Computed values

We ran LAK on r2SCAN geometries on a Zn atom (bonded to 4 O; 3.72 Å from the defect) at interstitial H (charge +1; as a hydroxyl; nearest metals Ga at 2.4 Å, Zn at 2.6 Å, In at 2.6 Å, Ga at 3.1 Å and Ga at 3.5 Å) in amorphous 1:1:4 indium-gallium-zinc oxide (remark: such values missed their lab check; a learned potential made the glass; the sign means little, as η is near 1) and found that its ⁶⁷Zn NQCC (C_Q) is 22.8 MHz.

We ran LAK on r2SCAN geometries on a Zn atom (bonded to 4 O; 3.88 Å from the defect) at an O vacancy (charge +2; the missing O was bonded to 1 In and 2 Ga; nearest metals In at 2.2 Å, Ga at 3.0 Å, Ga at 3.0 Å, Zn at 3.1 Å and Ga at 3.4 Å) in amorphous 1:1:2 indium-gallium-zinc oxide (remark: such values missed their lab check; a learned potential made the glass) and found that its ⁶⁷Zn NQCC (C_Q) is -25.2 MHz.

We ran DFT-r2SCAN on a Zn atom (bonded to 4 O; 3.23 Å from the defect) at an O vacancy (charge +2; the missing O was bonded to 3 In and 1 Zn; nearest metals In at 2.1 Å, In at 2.2 Å, Zn at 2.3 Å, In at 2.7 Å and Zn at 3.2 Å) in a-In-Zn-O (cation ratio In:Zn = 2:1) (remark: such values missed their lab check; a learned potential made the glass; includes a lasting rearrangement of the glass) and found that its ⁶⁷Zn NQCC (C_Q) is 37.5 MHz and its quadrupolar asymmetry is 0.72.

We ran HSE06 on r2SCAN geometries on a Zn atom (bonded to 4 O; 3.54 Å from the defect) at interstitial H (charge -1; as H on metal; nearest metals Zn at 1.7 Å, In at 1.9 Å, Zn at 3.0 Å, Ga at 3.3 Å and Ga at 3.5 Å) in amorphous InGaZnO4 with a low mass density of 5.53 g cm⁻³ (remark: such values missed their lab check; a learned potential made the glass; usually not the lowest form at this charge) and found that its ⁶⁷Zn NQCC (C_Q) is 44.2 MHz.

We ran HSE06 on r2SCAN geometries on a Zn atom (bonded to 4 O; 3.31 Å from the defect) at an O vacancy (charge 0; the missing O was bonded to 2 Ga and 2 Zn; nearest metals Ga at 1.4 Å, Ga at 1.6 Å, Zn at 2.1 Å, Zn at 2.5 Å and Zn at 3.3 Å) in amorphous In-Ga-Zn oxide (In:Ga:Zn = 1:3:6) (remark: such values missed their lab check; a learned potential made the glass) and found that its ⁶⁷Zn NQCC (C_Q) is -17.9 MHz.

We ran HSE06 on r2SCAN geometries on a Zn atom (bonded to 4 O at 1.87 to 2.03 Å) in amorphous 4:2:3 indium-gallium-zinc oxide (defect-free, quenched sample 3) (remark: such values missed their lab check; a learned potential made the glass) and found that its ⁶⁷Zn NQCC (C_Q) is -17.9 MHz.

We ran LAK on r2SCAN geometries on a Zn atom (bonded to 4 O; 2.08 Å from the defect) at an O vacancy holding one H (charge -1; as H on metal; the missing O was bonded to 1 In and 3 Zn; nearest metals Zn at 1.5 Å, Zn at 2.0 Å, Zn at 2.1 Å, In at 2.1 Å and In at 3.5 Å) in a-In-Zn-O (cation ratio In:Zn = 1:3) (remark: such values missed their lab check; a learned potential made the glass; it may ionize in a larger cell; metals trap two of the electrons, and in HSE06 such forms are almost never as stable as charge +1; the sign means little, as η is near 1) and found that its ⁶⁷Zn NQCC (C_Q) is -30.1 MHz.

We ran HSE06 on r2SCAN geometries on a Zn atom (bonded to 4 O at 1.91 to 2.08 Å) (the highest in coupling of 3 such) in amorphous In-Ga-Zn oxide (In:Ga:Zn = 2:2:1) (defect-free, quenched sample 1) (remark: such values missed their lab check; a learned potential made the glass) and found that its ⁶⁷Zn NQCC (C_Q) is 26.8 MHz.

When a Zn atom (bonded to 4 O at 1.91 to 2.04 Å) in amorphous In-Ga-Zn oxide (In:Ga:Zn = 10:1:1) (defect-free, quenched sample 4) is calculated with HSE06 on r2SCAN geometries (remark: such values missed their lab check; a learned potential made the glass; the sign means little, as η is near 1), the ⁶⁷Zn NQCC (C_Q) is -17.4 MHz.

We ran HSE06 on r2SCAN geometries on a Zn atom (bonded to 5 O; 2.69 Å from the defect) at interstitial H (charge +1; as a hydroxyl; nearest metals In at 2.4 Å, In at 2.6 Å, Ga at 2.6 Å, Ga at 2.6 Å and Zn at 2.7 Å) in amorphous In-Ga-Zn oxide (In:Ga:Zn = 3:2:1) (remark: such values missed their lab check; a learned potential made the glass) and found that its ⁶⁷Zn NQCC (C_Q) is 19.7 MHz.

When a Zn atom (bonded to 4 O; 3.88 Å from the defect) (the lower in coupling of 2 such) at an O vacancy holding one H (charge -1; as H on metal; the missing O was bonded to 4 Zn; nearest metals Zn at 1.8 Å, Zn at 1.8 Å, Zn at 2.2 Å, Zn at 2.7 Å and Zn at 3.3 Å) in amorphous Ga-Zn oxide (Ga:Zn = 1:5) is calculated with LAK on r2SCAN geometries (remark: such values missed their lab check; a learned potential made the glass; metals trap two of the electrons, and in HSE06 such forms are almost never as stable as charge +1), the ⁶⁷Zn NQCC (C_Q) is -14.2 MHz.

When a Zn atom (bonded to 4 O at 1.92 to 2.12 Å) in amorphous In-Zn oxide (In:Zn = 1:1) (defect-free, quenched sample 2) is calculated with LAK on r2SCAN geometries (remark: such values missed their lab check; a learned potential made the glass), the ⁶⁷Zn NQCC (C_Q) is 21.6 MHz.

When a Zn atom (bonded to 4 O; 3.61 Å from the defect) at interstitial H (charge -1; as a hydroxyl; nearest metals Zn at 2.3 Å, Ga at 2.3 Å, Ga at 2.5 Å, Ga at 3.2 Å and Zn at 3.3 Å) in amorphous Ga-Zn oxide (Ga:Zn = 1:1) is calculated with DFT-r2SCAN (remark: such values missed their lab check; a learned potential made the glass; it may ionize in a larger cell; metals trap two of the electrons, and in HSE06 such forms are almost never as stable as charge +1; includes a lasting rearrangement of the glass; the sign means little, as η is near 1), the ⁶⁷Zn NQCC (C_Q) is -39.1 MHz and the quadrupolar asymmetry is 0.94.

When a Zn atom (bonded to 4 O at 1.88 to 2.02 Å) in amorphous 3:1:1 indium-gallium-zinc oxide (defect-free, quenched sample 3) is calculated with HSE06 on r2SCAN geometries (remark: such values missed their lab check; a learned potential made the glass), the ⁶⁷Zn NQCC (C_Q) is 20.7 MHz.

When a Zn atom (bonded to 6 O; to 5 O without the defect; 3.70 Å from the defect) at interstitial H (charge -1; as H on metal; nearest metals Zn at 1.6 Å, Zn at 1.8 Å, Zn at 2.8 Å, Zn at 3.2 Å and Ga at 3.3 Å) in amorphous Ga-Zn oxide (Ga:Zn = 1:2) is calculated with DFT-r2SCAN (remark: such values missed their lab check; a learned potential made the glass; usually not the lowest form at this charge; includes a lasting rearrangement of the glass; the sign means little, as η is near 1), the ⁶⁷Zn NQCC (C_Q) is 13.2 MHz and the quadrupolar asymmetry is 0.93.

When a Zn atom (bonded to 4 O; 3.47 Å from the defect) at interstitial H (charge -1; as a hydroxyl; nearest metals Zn at 2.3 Å, Zn at 2.4 Å, In at 2.7 Å, In at 2.7 Å and In at 3.1 Å) in amorphous 5:1:6 indium-gallium-zinc oxide is calculated with HSE06 on r2SCAN geometries (remark: such values missed their lab check; a learned potential made the glass; metals trap two of the electrons, and in HSE06 such forms are almost never as stable as charge +1; includes a lasting rearrangement of the glass), the ⁶⁷Zn NQCC (C_Q) is 20.0 MHz.